Simulation summary

- 6H-BaTcO3 (space group P63/mmc): DFT-HSE06 mean AM spin splitting at the HSE06 level 0.019 eV